B3AsPSb [No. 8] by OFR2 => alloy formation enthalpy from the Imm2 parent compounds B3As2Sb and B3P2Sb 3.153 meV atom⁻¹